{"compound": "CrAgF₆", "space_group": "P1̄, triclinic", "method": "r²SCAN+U", "C24 [GPa]": 6.6, "C25 [GPa]": -11.9, "C26 [GPa]": -1.2, "C34 [GPa]": -12.4, "C35 [GPa]": 6.9, "C36 [GPa]": -1.4}